[r2SCAN] Ca2Sn (Pnma): volume = 32 A^3/atom
[r2SCAN] Fe₃Pd₂ (No. 139) (remark: the magnetic order is undecided): total magnetic moment per atom = 0.0 Bohr magnetons per atom
[r2SCAN] C14 Laves phase ScTc₂ (No. 194): bulk modulus B_0 = 201 GPa
[r2SCAN] Heusler Ru₂TaGa (No. 225), (3 3 1) face: E_vac − E_F = 4.5 eV